Calculated properties

Q: What does r2SCAN meta-GGA give for cubic MnNRh3 in #221?
A: The energy of formation is -0.07 eV per atom.

Q: What does r²SCAN+U+rVV10 give for tetragonal Cl9CsMn4 in #88?
A: The energy of formation is -1.76 eV per atom.

Task: estimate the DFT (PBE) result for AgPO3 in P41.
Answer: energy of formation -1.51 eV per atom

Task: estimate the r2SCAN meta-GGA result for hexagonal PPd6Si2 in #189.
Answer: energy of formation -0.61 eV per atom

Task: estimate the r²SCAN+U result for rhombohedral GaNi3O8RuZn in #160.
Answer: energy of formation -1.48 eV per atom

Q: What does r2SCAN meta-GGA give for triclinic Ca2F7Lu in #2?
A: The energy of formation is -4.26 eV per atom.

Task: estimate the r2SCAN meta-GGA result for hexagonal NiScSi in #187.
Answer: energy of formation -0.82 eV per atom

Task: estimate the DFT (PBE) result for tetragonal BrIInK in #123.
Answer: energy of formation -1.10 eV per atom

Task: estimate the DFT (PBE) result for triclinic AlHfO6Ta in #2.
Answer: energy of formation -3.04 eV per atom

Task: estimate the r2SCAN meta-GGA result for rhombohedral BaIPSr in #160.
Answer: energy of formation -1.69 eV per atom

Q: What does r2SCAN meta-GGA give for tetragonal Be2N4SiZr in #121?
A: The energy of formation is -1.30 eV per atom.

Task: estimate the r2SCAN meta-GGA result for cubic Ba2O6TiU in #225.
Answer: energy of formation -3.41 eV per atom

Q: What does r²SCAN+rVV10 give for orthorhombic K2O4Ru in #62?
A: The energy of formation is -1.49 eV per atom.

Q: What does r²SCAN+rVV10 give for orthorhombic BiK2Sn in #57?
A: The energy of formation is -0.46 eV per atom.

Q: What does r2SCAN meta-GGA give for monoclinic Ca4Cu3Zn5 in #6?
A: The energy of formation is -0.23 eV per atom.

Task: estimate the DFT (PBE) result for hexagonal BKO4Si in #173.
Answer: energy of formation -2.49 eV per atom